First-principles data

non-crystalline SiO2 carrying 4.1 OH per nm² of surface, N atom (in C7H11NZr; bonded to 2 C and Zr; accepting an H bond from O) of the adsorbed product of the step O-H* + O-Zr(C5H5)(NMe2)2* → (O)2Zr(C5H5)(NMe2)* + HNMe2 (earlier: ZrCp(NMe2)3 binds at O-H and loses NMe2 as HNMe2), coverage 0.69 per nm² | r2SCAN ΔSCF on r2SCAN+rVV10 geometries (remark: not checked against measurements; one small patch, and a learned potential made the glass; the surface is metastable, as it has a lower form; the product may have lower forms) | N 1s binding energy shift with respect to N bound to 2 C and one Zr in gas-phase CpZr(NMe2)3: 0.92 eV | initial-state part of the N 1s shift (relative to N bonded to 2 C and Zr in gaseous ZrCp(NMe2)3): 1.40 eV | final-state (screening) part of the N 1s shift (relative to N bonded to 2 C and Zr in gaseous ZrCp(NMe2)3): -0.48 eV
beta-Si3N4, N-site Ge, charge -1, on the N site with 3 Si at 1.73 to 1.74 Å, atom: N with 3 Si at 1.69 to 1.77 Å, 2.8 Å from the defect | PBEsol ΔSCF on r2SCAN geometries (remark: such values missed their lab check) | N 1s core-level shift relative to the same site in the perfect crystal: -1.05 eV | N 1s core-level binding energy shift relative to the average over N sites in the perfect crystal: -0.95 eV